Computed values

[HSE06] Ru6Pt [R-3m], (11-20) surface, 6.7 Å film (remark: doubtful: it includes the strain energy of another functional's geometry): surface energy = 2.86 J/m2
[r2SCAN] hexagonal ZrAuIn [P-62m], (10-10) surface plane, t_film = 18.7 Å: surface energy = 1.54 J/m2
[PET-MAD-S 1.6 (machine-learned potential)] β-Po, (10-10) surface plane, t_film = 8.2 Å: surface energy = 0.17 J/m2
[PBEsol] Ba4IrCuZn2 [P-6m2], (11-20) surface, 6.6 Å film: surface energy = 0.60 J/m2
[HSE06] LaFeSn3 [I4mm], (100) surface, 4.7 Å film (remark: doubtful: it includes the strain energy of another functional's geometry): surface energy = 0.13 J/m2
[PBEsol] orthorhombic IrAsTe [Pca21], (010) surface plane, t_film = 12.3 Å: surface energy = 1.05 J/m2
[EAM (force field)] trigonal CoNi3Cu2 [P-3m1], (0001) surface plane, t_film = 6.1 Å: surface energy = 1.87 J/m2
[HSE06] tetragonal ScPt2Si2 [P4/nmm], (100) surface plane, t_film = 9.7 Å (remark: doubtful: it includes the strain energy of another functional's geometry): surface energy = 1.68 J/m2
[LDA] rhombohedral ZrV3C4 [R-3m], (11-20) surface plane, t_film = 7.5 Å (remark: doubtful: it includes the strain energy of another functional's geometry): surface energy = 3.40 J/m2
[PBEsol] rhombohedral Pd3AuSb8 [R-3], (0001) surface plane, t_film = 7.5 Å: surface energy = 1.01 J/m2
[PBEsol] SrPtGa3 [Cmcm], (100) surface, 9.4 Å film: surface energy = 1.23 J/m2
[r2SCAN] orthorhombic SnSi4C [Imm2], (100) surface plane, t_film = 7.1 Å: surface energy = 1.10 J/m2
[MACE-MPA-0 (machine-learned potential)] orthorhombic Ca6Pt5Au [Immm], (001) surface plane, t_film = 7.3 Å: surface energy = 0.76 J/m2
[r2SCAN] monoclinic WTi3Mo2C6 [C2/m], (100) surface plane, t_film = 9.2 Å: surface energy = 3.12 J/m2
[HSE06] MoSi2-type Au2Al [I4/mmm], (101) surface plane, t_film = 15.6 Å (remark: doubtful: it includes the strain energy of another functional's geometry): surface energy = 1.21 J/m2
[EAM (force field)] tetragonal ZrCo2Ni4 [I4/mmm], (101) surface plane, t_film = 7.3 Å: surface energy = 2.10 J/m2
[r2SCAN] orthorhombic BaAg2VS4 [I222], (010) surface plane, t_film = 10.5 Å (remark: doubtful: it includes the strain energy of another functional's geometry): surface energy = 0.23 J/m2
[PBEsol] monoclinic Ag2Al [Cm], (010) surface plane, t_film = 5.8 Å: surface energy = 1.12 J/m2
[MACE-MPA-0 (machine-learned potential)] rhombohedral KTlI2 [R-3m], (11-20) surface plane, t_film = 12.3 Å: surface energy = 0.15 J/m2
[MEAM (force field)] trigonal NiAl5 [P-3m1], (11-20) surface plane, t_film = 7.0 Å: surface energy = 1.06 J/m2
[HISS] NaAlSe2 [C2/m], (001) surface, 11.3 Å film (remark: doubtful: it includes the strain energy of another functional's geometry): surface energy = 0.48 J/m2
[r2SCAN] inverse perovskite Ba3GeO [Pnma], (100) surface plane, t_film = 3.8 Å: surface energy = 0.54 J/m2
[MACE-MPA-0 (machine-learned potential)] RhNiCuZn [F-43m], (110) surface, 8.2 Å film: surface energy = 1.43 J/m2
[PET-OMat-S (machine-learned potential)] cubic TaSi [P213], (001) surface plane, t_film = 5.0 Å: surface energy = 2.05 J/m2
[r2SCAN] tetragonal VNi2Al [P4/mmm], (110) surface plane, t_film = 3.7 Å (remark: doubtful: it includes the strain energy of another functional's geometry): surface energy = 2.14 J/m2
[LDA] tetragonal PuOs2Si2 [I4/mmm], (100) surface plane, t_film = 8.2 Å: surface energy = 2.61 J/m2
[HSE06] tetragonal Sr2SnSb2 [P4/mbm], (100) surface plane, t_film = 8.2 Å (remark: doubtful: it includes the strain energy of another functional's geometry): surface energy = 0.46 J/m2
[r2SCAN] LaLuO3 [P3m1], (11-20) surface, 7.5 Å film: surface energy = 1.16 J/m2
[r2SCAN] tetragonal Ir3Ni [P4/mmm], (110) surface plane, t_film = 5.7 Å: surface energy = 3.05 J/m2
[MACE-MPA-0 (machine-learned potential)] tetragonal BaSrCa2Sb2O [I4mm], (100) surface plane, t_film = 9.6 Å: surface energy = 0.72 J/m2
[r2SCAN] orthorhombic Hg2SeTe [Pmn21], (110) surface plane, t_film = 4.0 Å: surface energy = 0.20 J/m2
[r²SCAN+rVV10] trigonal KLiMnCl6 [P312], (11-20) surface plane, t_film = 6.2 Å (remark: doubtful: it includes the strain energy of another functional's geometry): surface energy = 0.32 J/m2